* GaN(110) [F-43m]/Cu3VSe4(110) [P-43m] heterostructure: r²SCAN+rVV10 with HSE06 band edges VBO (GaN − Cu3VSe4) -1.12 eV, CBO (GaN − Cu3VSe4) 0.18 eV